{"compound": "silicon (Si)", "space_group": "Fd-3m", "system": "substitutional Mo on the Si site at the interstitial-type Frank partial dislocation, Burgers vector 1/3⟨111⟩, line along ⟨110⟩, fault plane (111), core structure: 5/7 ring, with every atom fourfold, one defect per 15.4 Å of line", "method": "HSE06 on r²SCAN geometries", "remark": "not checked against measurements", "lowest-formation-energy charge state in the dislocation core, EF at midgap [e]": 0.00, "lowest-formation-energy charge state in the bulk crystal, EF at midgap [e]": 0.00, "charge transition level ε(+1/0) at the dislocation core, relative to the bulk VBM [eV]": 0.34, "charge transition level ε(0/-1) in the bulk, relative to the VBM [eV]": 1.12}